{"formula": "calcium iridium silicide CaIrSi₃", "sg": "I4mm", "xc": "r²SCAN", "volume per atom [Å3/atom]": 17.3}